Calculated properties

cubic Cu (Fm-3m, no. 225), substitutional Mo-Cl pair (both on Cu sites), 108-site supercell, 3.96 Å apart, on lattice sites 3.57 Å apart, sharing no host neighbours / RPBE on rescaled r²SCAN geometries (remark: the same calculation in r2SCAN missed its lab check on indium's pairs in Cu and Ag) / binding energy of the complex (positive if association is favoured): -0.083 eV
single Mo atom on unsupported 1H-phase WS2 monolayer with one substitutional O at an upper-face S site / HSE06+rVV10 on r²SCAN+rVV10 geometries (remark: the same calculation in r2SCAN+rVV10 missed its lab check; a lower state that displaces an atom of the sheet isn't counted) / E_sheet + E_free atom − E_sheet+atom at the most stable site: 1.52 eV / most favorable site energy, adatom on the perfect sheet as reference: -0.72 eV